Simulation summary

When wurtzite AlN with Mg on 33.3% of the cation sites and V on 16.7% of the cation sites (stress-free, one quasi-random Al24Mg16V8N48 cell, single domain) is calculated with r²SCAN (remark: not checked against measurements), the C11 is 287 GPa, the C12 is 122 GPa, the C13 is 107 GPa, the C33 is 201 GPa and the C44 is 87 GPa.

We ran r2SCAN+rVV10 on one gallium atom on an unsupported 1T-phase PtSe2 monolayer with one selenium vacancy on the upper side (at the transition state for passing through) and found that its height relative to the layer mid-plane (negative below) is -1.99 Å, its Ga Bader charge is 0.83 e, its μ_Ga (Hirshfeld) is 0.24 μB, its total magnetic moment is 1 μB, its minimum Ga–Se distance is 2.40 Å and its minimum Ga–Pt distance is 2.45 Å.

When polar orthorhombic (Pca21) Hf0.5Zr0.5O2 with Sr on 3.12% of the cation sites and compensating vacancies on 1.56% of the O sites ((001) film at +1% biaxial strain, one quasi-random Zr16Hf15SrO63 cell) is calculated with r2SCAN+rVV10, the volumetric mass density is 7.931 g/cm^3 and the effective polar phonon frequency is 292 cm-1.

We ran HSE06 on r2SCAN geometries on He interstitial at the (111) ISF in CdTe (space group F-43m, no. 216) (charge 0) (remark: not checked against measurements) and found that its minimum segregation energy over the fault sites (E_seg < 0 when bound) is -0.079 eV.

When a phosphorus–carbon defect pair (P_Si–C_Si) in beta-Si3N4 (charge +1, Cs symmetry, local vibrational mode: the 3rd highest of 5) is calculated with RPBE at r2SCAN's lattice, the harmonic vibrational frequency is 1201 cm-1.

We ran r2SCAN+rVV10 on the reaction Si-O + HBr → Si-Br + H-O of one molecule with one Si-O bond in SiO2 (amorphous) (at one 1.64 Å bond picked for a low transition state, with the attacked Si bonded to 4 O, and the leaving O to 2 Si at an angle of 128° to the bond, with the molecule beside it, before it reacts) (remark: a learned potential made the glass) and found that its Bader atomic charge Q of the attacked silicon centre is 3.26 e, its net Bader charge on the departing O is -1.63 e, its AIM charge on the bromine atom from the reactant molecule is -0.12 e and its net Bader charge on the transferring H is 0.16 e.

We ran PBE0-D3(BJ)/SMD//B3LYP-D4 on the aqueous reaction H3PO4 + In(OH)2(OInF(OH)(H2O))(H2O) → P(O)(OH)2(OInF(OH)(H2O)) + In(OH)3(H2O) (undissociated molecules at 1 mol/L in pure water, no explicit solvent) (remark: checked against only a few measurements) and found that its ΔG_rxn at 25 °C is -5.6 kJ mol⁻¹.

When interstitial C at the coincidence interface of B20 CoSi(001) with Ru(0001) (one solute atom per 0.96 nm², matched at 5:15 surface cells, rotated by 11.6°, Ru strained by 2.5% and -1.4%) is calculated with GGA-PBEsol (remark: the same calculation in r2SCAN missed its lab check; an idealized interface, with no sites tried inside the Ru; the interface was relaxed in a higher electronic state; the conductor would break within itself first), the effect of solute on work of separation, per solute atom, Rice-Wang (positive = cohesion-enhancing, negative = embrittling), Ru-side fracture surface carrying the solute is -0.92 eV.

We ran r2SCAN+rVV10 on the reaction RuCp2 → C10H9Ru* + H* (by C-H scission; RuCp2 = bis(cyclopentadienyl)ruthenium) at a full inhibitor layer of pyridine (bound by pyridine → pyridine*; 2.5 per nm²) on clean Ru(0001) (1.57 nm² cell) (remark: not checked against measurements; the inhibitors move aside, over an unknown barrier) and found that its E_TS relative to the separated reactants is 0.48 eV, its transition-state energy relative to the adsorbed state is 1.28 eV, its ΔE_TS, inhibited minus uninhibited surface, each at its best site is 2.56 eV and its ΔE_rxn (separated reactants → adsorbed products) is -0.41 eV.

We ran transition-state theory on optB88-vdW//r2SCAN+rVV10 on the reaction Hf(NMe2)4 → C8H23HfN4* + H* (by C-H scission; Hf(NMe2)4 = tetrakis(dimethylamido)hafnium) on bare WC(0001), ending in W (0.88 nm² cell, gas at 10 Pa) (remark: r2SCAN+rVV10 missed its lab check on sticking probabilities; crowded by its periodic images) and found that its Arrhenius activation energy referenced to the adsorbed state at 250 °C is 0.53 eV, its decadic logarithm of the rate coefficient in s⁻¹ for reaction out of the adsorbed state at 250 °C is 8.3, its base-10 logarithm of the reverse rate coefficient in s⁻¹ at 250 °C is -4.6 and its log10 of the reactive sticking probability at 250 °C is 0.0.

We ran r2SCAN+rVV10 on the reaction Si-H + HCl → Si-Cl + H2 of one molecule with one Si-H bond in amorphous hydrogenated silicon carbide (a-SiC:H) containing 42 at.% hydrogen (Si40C44H60 model) (at one 1.51 Å bond picked as typical, with the attacked Si bonded to 1 H and 3 C, and the leaving H to 1 Si, with the molecule beside it, before it reacts) (remark: the glass is a bond-switching model) and found that its internuclear distance r between the attacked silicon and the leaving hydrogen is 1.51 Å, its distance between the attacked Si and the Cl of the molecule is 4.84 Å, its distance of the transferred hydrogen atom from the molecule's chlorine atom is 1.33 Å and its d(H_leaving–H_transferred) is 2.59 Å.

We ran ωB97M-V/C-PCM//B3LYP-D4 with no outer waters on the aqueous equilibrium [Zn(H2O)6]²⁺ + P2O7⁴⁻ ⇌ [Zn(P2O7)(H2O)4]²⁻ + 2 H2O (ligand, in any protonation state: pyrophosphate) (remark: the same calculation in ωB97M-V/SMD missed its lab check) and found that its log10 of the association constant at 25 °C is 41.1.